Calculated properties

TlGeCl7 (P-3) by vdW-DF-cx -> magnetic moment 0.0 Bohr magnetons per atom
CuNi5Mg2B (I4mm) by r2SCAN meta-GGA -> magnetic moment 0.0 Bohr magnetons per atom
Sr9Sb2Se6 (P-31m) by r²SCAN+rVV10 -> magnetic moment 0.0 Bohr magnetons per atom
MgLa2O4 (I4/mmm) by r2SCAN meta-GGA -> magnetic moment 0.0 Bohr magnetons per atom
CeNiGa2 (Cmcm) by r2SCAN meta-GGA (remark: the magnetic order is undecided) -> magnetic moment 0.3 Bohr magnetons per atom
ZrMg (Pm-3m) by r2SCAN meta-GGA -> magnetic moment 0.0 Bohr magnetons per atom
MoP (P-6m2) by DFT (PBE) -> magnetic moment 0.0 Bohr magnetons per atom
B19 IrW by r2SCAN meta-GGA -> magnetic moment 0.0 Bohr magnetons per atom
NbSe2Cl2 (P-1) by HSE06+D3 -> magnetic moment 0.0 Bohr magnetons per atom
Hg4LiPo5 (I-4) by r²SCAN+rVV10 -> magnetic moment 0.0 Bohr magnetons per atom
Ru4TiSc4Sr (P4/nmm) by r2SCAN meta-GGA -> magnetic moment 0.0 Bohr magnetons per atom
beta-YSF by r2SCAN meta-GGA -> magnetic moment 0.0 Bohr magnetons per atom
Ba3SiO5 (I4/mcm) by DFT (PBEsol) -> magnetic moment 0.0 Bohr magnetons per atom
PtAgKCl6 (R3) by r²SCAN+rVV10 -> magnetic moment 0.0 Bohr magnetons per atom
Co4Th4Ca (Pmmn) by r²SCAN+rVV10 -> magnetic moment 0.0 Bohr magnetons per atom
InPtMgLi (F-43m) by r²SCAN+rVV10 -> magnetic moment 0.0 Bohr magnetons per atom
Ni2CaSi2 (I4/mmm) by r2SCAN meta-GGA -> magnetic moment 0.0 Bohr magnetons per atom
Ga4TlAs3S2 (P-4m2) by r²SCAN+rVV10 -> magnetic moment 0.0 Bohr magnetons per atom
ilmenite-type KSbO3 by rev-vdW-DF2 -> magnetic moment 0.0 Bohr magnetons per atom
PbCs2Br6 (P21/c) by r²SCAN+rVV10 -> magnetic moment 0.0 Bohr magnetons per atom
TlHf2 (P4/nmm) by r²SCAN+rVV10 -> magnetic moment 0.0 Bohr magnetons per atom
langbeinite (K2Mg2S3O12) by r2SCAN meta-GGA -> magnetic moment 0.0 Bohr magnetons per atom
CdBa2As2 (I4/mmm) by r2SCAN meta-GGA -> magnetic moment 0.0 Bohr magnetons per atom
InOCl (P4/nmm) by HSE06+D3 -> magnetic moment 0.0 Bohr magnetons per atom